1. Ru(0001) covered by a quarter monolayer of hcp-hollow O in a (2×2) structure, band of the rock of CH3 bonded to Al and Ru (the lower in wavenumber of 2 such; one mode per cell) at the reacting site after the step AlMe3 → AlMe2* + Me*, 1.0 nm² cell: rev-vdW-DF2 (remark: such values missed their lab check in r2SCAN+rVV10; the product may have lower forms) band position (harmonic approximation) 454 cm^-1
2. monoclinic ZrO2(-111) hydroxylated to 4.5 bridged OH groups/nm², surface O atom (bonded to 2 Zr, and to Hf of the adsorbate; 0.4 Å below the adsorbate-free surface's top heavy atom) beside the adsorbed product of the step O-H* + O-Hf(NEtMe)3* → (O)2Hf(NEtMe)2* + HNEtMe (earlier: Hf(NEtMe)4 binds at O-H and loses NEtMe as HNEtMe), coverage 0.75 per nm²: HSE06 ΔSCF on r2SCAN+rVV10 geometries (remark: its lab check passed, but had no case like this; the product may have lower forms) O 1s binding energy (referenced to the vacuum level of the adsorbate-free surface, calibrated to one measured line) 534.21 eV, O 1s BE shift from the substrate signal -0.42 eV
3. otherwise clean GaAs(110), reaction AsH2C(CH3)3(g) + CH3* → AsHC(CH3)3* + CH4(g) (exchange with a surface group; the molecule's H atom bonds to the surface group's C atom, and the rest of the molecule stays on the surface) at a surface Ga atom, a neighbouring As bears H, 1.35 nm² cell: RPBE//r2SCAN+rVV10 (remark: not checked against measurements) adsorption energy prior to reaction, negative for binding -0.04 eV, reaction energy with both reactants and products at infinite separation -0.51 eV, energy of the separated products relative to the separated reactants, at the best site found -0.61 eV, product-complex energy relative to the separated reactants (products adsorbed, not yet desorbed) -0.31 eV, desorption energy of the volatile product -0.21 eV
4. TiO2 (anatase, (101) surface, no adsorbates), ordered monolayer of the carboxylic acid C8H8O2 (R-COOH → RCOO* + H*, R = benzyl, H* on a surface anion): optB88-vdW on rev-vdW-DF2 geometries (remark: this kind of calculation missed its lab check) optimal packing density among 2.58, 3.45 and 5.17 (lowest energy per molecule) 2.58 molecules/nm²